Calculations on Si on B's site in Ca5(BO3)3F (space group Cm) (site 4b at 0.42 0.3 0.05, in the growth that favours it most) with r2SCAN with HSE06 band edges yield a formation energy for E_F in the middle of the band gap of 0.24 eV.